S-Al2CuMg, J ⟂ [100] within the (011) surface plane, single crystal, Fuchs-Sondheimer-type diffuse surfaces with p = 0
functional: r²SCAN + a Boltzmann size-effect model
remark: not checked against measurements; its bulk resistivity comes from a calculation that missed its lab check
295 K resistivity of a square nanowire, 5 nm × 5 nm cross-section: 38.9 uOhm cm
295 K resistivity of a square nanowire, 10 nm × 10 nm cross-section: 23.1 uOhm cm
295 K resistivity of a square nanowire, 20 nm × 20 nm cross-section: 15.0 uOhm cm

melt-quenched amorphous InGaZnO4 (quench rate 3 K/ps), Zn atom (bonded to 4 O; to 5 O without the defect; 3.65 Å from the defect) at an O vacancy (charge +2; the missing O was bonded to 1 Ga and 2 Zn; nearest metals Ga at 2.0 Å, Zn at 2.1 Å, Zn at 2.7 Å, Ga at 3.1 Å and Ga at 3.1 Å)
functional: LAK on r²SCAN geometries
remark: such values missed their lab check; a learned potential made the glass; the structure isn't a minimum in HSE06; includes a lasting rearrangement of the glass
nuclear quadrupole coupling constant C_Q of ⁶⁷Zn: -10.9 MHz

amorphous InGaZnO_x (In/Ga/Zn molar ratio 3/1/2), O atom (bonded to 3 In and 1 Zn; 3.92 Å from the defect) at interstitial H (charge +1; as a hydroxyl; nearest metals Zn at 2.3 Å, Zn at 2.5 Å, Zn at 2.5 Å, In at 2.6 Å and In at 2.7 Å)
functional: r2SCAN
remark: not checked against measurements; a learned potential made the glass; without the cell's charged background, about 0.2 eV higher per unit of positive charge; with the core hole its sign may differ
O 1s binding energy shift in the initial-state approximation, relative to the O mean in the pristine film: 0.19 eV
ΔEB(O 1s, initial state) with respect to the same site in the defect-free cell: 0.14 eV

Ag segregated at the Σ9 (114)[1-10] symmetric tilt grain boundary in bcc Mo, 1 solute atom per 0.84 nm²
functional: r2SCAN
remark: not checked against measurements
energy change on moving the solute from a substitutional site in bulk Mo to the free-surface site where cleavage leaves it: -2.28 eV

substitutional Ge on one Al site 2.9 Å below the Al-terminated NiAl(100) surface
functional: rev-vdW-DF2
height of Ge relative to the top atomic plane of the clean surface: -2.86 Å
off-centre displacement of the germanium atom: 0.01 Å
d_min(Ge–Ni): 2.48 Å
d_min(Ge–Al): 2.90 Å
net charge on germanium (Bader partitioning): -0.07 e
maximum displacement of the host atoms: 0.05 Å

α-quartz SiO2, (v_{O} + P_{Si}) complex, total magnetic moment 1 μB for q = 0 and 0 μB for q = -1, metastable configuration at q = -1
functional: HISS
remark: such values missed their lab check
Eem for electron capture at q = 0 (vertical, if radiative): 0.35 eV
E_abs for electron photoemission to the conduction band from q = -1 (vertical): 3.41 eV
Eem^vert (h⁺ capture, initial q = -1): 5.57 eV
vertical absorption energy for exciting a valence band electron to the defect at charge 0: 8.63 eV

MoSi2 (I4/mmm), freestanding 1.36-nm-thick (110)-oriented thin film, thickness of 6 atomic planes
functional: r2SCAN
relaxed interlayer spacing d_1,2 (layers numbered from the top): 2.220 Å
relaxed interlayer spacing d_2,3 (layers numbered from the top): 2.273 Å
relaxed interlayer spacing d_3,4 (layers numbered from the top): 2.260 Å

the gas-phase reaction N2H4 → NHNH + H2
functional: CCSD(T)//PBE0-D3(BJ)
remark: not checked against measurements
reaction enthalpy at 298 K: 101.0 kJ mol⁻¹

decomposition of surface-bound PF2O to surface-bound PF2 and oxygen adatom on Rh(211)
functional: optB88-vdW//rev-vdW-DF2
remark: not checked against measurements
reaction energy with each species adsorbed separately: 0.35 eV

a single W adatom on monolayer WSe2
functional: HSE06//r²SCAN+rVV10
remark: the same calculation in r2SCAN+rVV10 missed its lab check on barriers; the adatom is metastable, as it's lower once it enters or rearranges the surface
minimum activation energy for surface diffusion by hopping: 0.126 eV

gaseous InOF⁻, doublet, anion of: fluorooxoindium
functional: ωB97X-D3(BJ)
ZPE correction: 0.064 eV

interstitial As at the Σ13 (510)[001] symmetric tilt grain boundary in diamond-cubic Si, charge 0e, solute coverage 1/1.51 nm⁻²
functional: DD-PBE0
remark: not checked against measurements
segregation energy at the most stable site, relative to an interstitial site in bulk Si (negative = favorable segregation): -2.10 eV